DFT (PBEsol) gives Na4O5Se (I4) (same cell size and shape as Na4TeO5) a calculated smallest direct gap of 1.601 eV.
HSE06 hybrid DFT predicts that Ag2SSnTe3Zn (Cm) has a calculated smallest direct gap of 0.437 eV.
HSE06 hybrid DFT gives As2GePb (I-42d) (P = 2 GPa) a calculated smallest direct gap of 0.218 eV.
M05-2X gives Mg3Te7Zn4 (Cm) (same cell size and shape as Cd3Zn4Te7) a calculated smallest direct gap of 4.695 eV.
DFT (PBEsol) gives Ge2In3NbO14Sr3 (P321) a calculated smallest direct gap of 2.730 eV.
r2SCAN0 predicts that Al6AsP2Sb3 (P3m1) has a calculated smallest direct gap of 1.826 eV.
HSE06+D3 predicts that CGa4I6O (R3m) (P = 1 GPa) has a calculated smallest direct gap of 2.284 eV.
HSE06 hybrid DFT gives Fe2TeSeS2 (Pm) (at 8 GPa) (remark: doubtful) a calculated smallest direct gap of 0.652 eV.
r2SCAN meta-GGA gives GaNaTe2 (P-4m2) (same cell size and shape as AgGaTe2) a calculated smallest direct gap of 0.869 eV.
HSE06 hybrid DFT gives ordered SnS0.4Se1.6 (C2/m) a calculated smallest direct gap of 1.499 eV.
r2SCAN meta-GGA gives HgLi2S3SeSi (Cm) a calculated smallest direct gap of 2.184 eV.
mBEEF predicts that Ga2GeO6Si (P31m) (P = 6 GPa) has a calculated smallest direct gap of 4.165 eV.
HSE06 hybrid DFT predicts that Ag3AsO3 (R3c) ((0001)-plane biaxial strain: +1.5%) has a calculated smallest direct gap of 3.225 eV.
TASK predicts that CdPb3Se4 (Amm2) (P = 4 GPa) has a calculated smallest direct gap of 1.402 eV.
HSE06+D3 gives C22H24S2 (P-1) (P = 2 GPa) a calculated smallest direct gap of 3.363 eV.
GW (G₀W₀@r2SCAN) predicts that YAuOTe (Cmme) (on the lattice of YAuOSe) has a calculated smallest direct gap of 0.506 eV.